Compound, Symmetry, Case, Functional, Result
Zr5N6, C2/m, -, r2SCAN meta-GGA, ΔH_f -1.84 eV/atom
HfSnO4, P2/c, temperature: 300, r2SCAN meta-GGA, phonon thermal conductivity along the c axis at 300 K from r2SCAN Boltzmann transport calculations 17.92 W m-1 K-1